DFT results

| Compound | Space group | Case | Functional | Remark | Result |
|---|---|---|---|---|---|
| L12 SnPt3 | - | - | DFT-PBEsol | - | frequency of the lowest Γ-point optical mode (negative values denote imaginary frequencies) 90.80 cm^-1 |
| Al3NO3 | R-3m | +2% uniaxial strain along [0001] | DFT-PBEsol | - | frequency of the lowest Γ-point optical mode (negative values denote imaginary frequencies) 210.8 cm^-1; mean clamped-ion dielectric constant 3.670 |
| Al4SbPAs2 | No. 6 | +1.5% axial strain in the [001] direction | DFT-PBEsol | - | frequency of the lowest Γ-point optical mode (negative values denote imaginary frequencies) 52.77 cm^-1 |
| HfB2 | No. 191 | using the AlB2 cell parameters | CHGNet 0.3.0 (machine-learned potential) | - | frequency of the lowest Γ-point optical mode (negative values denote imaginary frequencies) 375.1 cm^-1 |
| TaSbS5 | No. 107 | - | MACE-MPA-0 (machine-learned potential) | - | frequency of the lowest Γ-point optical mode (negative values denote imaginary frequencies) -75.06 cm^-1 |
| WO3 | No. 129 | under biaxial strain of -3% in the (001) plane | SevenNet-0 (machine-learned potential) | - | frequency of the lowest Γ-point optical mode (negative values denote imaginary frequencies) -151.6 cm^-1 |
| CoMgPCl | No. 119 | - | MACE-MPA-0 (machine-learned potential) | not the ground state | frequency of the lowest Γ-point optical mode (negative values denote imaginary frequencies) -109.2 cm^-1 |
| MnPdCo2 | P4mm | - | PET-OMat-S (machine-learned potential) | - | frequency of the lowest Γ-point optical mode (negative values denote imaginary frequencies) 77.71 cm^-1 |
| ZnMgO2 | No. 115 | under biaxial strain of +1% in the (001) plane | rigid-ion Morse (force field) | - | frequency of the lowest Γ-point optical mode (negative values denote imaginary frequencies) 205.1 cm^-1 |
| B20 CoSi | P213 | +0.5% biaxial strain in the (001) plane | DFT-PBEsol | - | frequency of the lowest Γ-point optical mode (negative values denote imaginary frequencies) 197.3 cm^-1 |
| cubic perovskite SnKI3 | - | at p = 8 GPa | DFT (LDA) | doubtful: the k-mesh, or the interpolation on it, may be too coarse | frequency of the lowest Γ-point optical mode (negative values denote imaginary frequencies) -49.44 cm^-1 |
| Nb4C3Si | P63/mmc | - | DFT-PBEsol | - | frequency of the lowest Γ-point optical mode (negative values denote imaginary frequencies) 65.39 cm^-1 |